Q: What does ωB97X-D3(BJ) give for gaseous Sc(SH)⁻ (doublet, anion of: (sulfanyl)scandium)?
A: The Sc-S distance is 2.531 Å.